Calculated properties

Co$_4$Zn in No. 87, under 12 GPa by PBEsol => average volume per atom 10.3 Å3/atom
Ag$_2$BaCl$_6$Ge in No. 146 by r²SCAN+rVV10+SOC => average volume per atom 26.9 Å3/atom
AgBiSTe in No. 160, in the NaBiSTe lattice by PBEsol => softest optical mode frequency at q = 0 (negative if unstable) 44.46 cm^-1
NiSiZn in No. 47 by PBEsol => transverse acoustic velocity v$_T$ in polycrystalline form 3.072 km s⁻¹, elastic-constant Debye temperature T$_D$ 427.7 K
ordered Cd$_{0.125}$Zn$_{0.875}$Se$_{0.25}$Te$_{0.75}$ in No. 25, (010)-plane biaxial strain: +1.6%, cell clamped out of plane by r²SCAN => average distance from each atom to its closest neighbor 2.621 Å, shortest Cd–neighbor distance in the first coordination shell 2.808 Å, longest Cd bond length in the first coordination shell 2.809 Å
AgAu$_5$ in No. 10 by PBEsol+D3(BJ) => electronic density of states near the Fermi level (within about 0.4 eV) 0.296 states/eV per atom
ordered Hf$_{0.75}$Zr$_{0.25}$ in No. 25 by optB88-vdW => enthalpy of formation 0.00 eV atom⁻¹
AuIn$_2$Ti in No. 123, uniaxial [001] strain of -2.4% by HSE12s+SOC => average volume per atom 18.9 Å3/atom
BaMo$_2$O$_4$ in No. 63 by HSE06 => enthalpy of formation -1.79 eV atom⁻¹
ordered Hg$_{0.25}$Zn$_{0.75}$Te in No. 215 by r²SCAN (remark: doubtful: two programs disagree under PBEsol) => static dielectric constant κ 12.9
NbTa$_2$V in No. 225 by r²SCAN => electronic density of states near the Fermi level (within about 0.2 eV) 1.520 states/eV per atom, mean Fermi velocity ⟨v$_F$⟩ 4.663 10⁵ m/s, ħω_p (directional average) 7.999 eV, product of resistivity and electron mean free path, averaged over directions 4.258 10⁻¹⁶ Ω m²
Ag$_3$K$_3$P$_2$ in No. 166 by LDA => enthalpy of formation -0.35 eV atom⁻¹